First-principles data

| crystal | space group | functional | bulk modulus [GPa] |
|---|---|---|---|
| TaRhAu | Imm2 | r²SCAN | 217 |
| ScRh3Zn2 | P-3m1 | r²SCAN | 177 |
| C14H12CuN6NiO2 | C2/c | r2SCAN+rVV10 | 28 |
| La3FeSn | P4mm | r²SCAN | 50 |
| Ca2Fe2Ge2N | C2/m | r²SCAN | 79 |
| CrAu5 | C2/m | r²SCAN | 145 |
| C18H20MnN4O6S2 | P-1 | r2SCAN+rVV10 | 23 |
| Cu2CoTi3S8 | R-3m | r²SCAN | 100 |